DFT results

formula  symmetry  functional  lowest optical phonon frequency at Γ (imaginary shown as negative) [cm⁻¹]
ordered HgS0.5Se0.5  #156  DFT (PBEsol)  21.63